Simulation summary

Crystal & Symmetry & System & Method & D(E) averaged from about 0.2 eV below to about 0.2 eV above EF [states/eV per atom] & Near-EF spin polarization [%] & Highest spin moment of any atom [μB] \\
\hline
Mn2IrN & P-6m2 & (11-20) surface, 4.0 Å film & LDA & 1.070 & -2.39 & 3.377 \\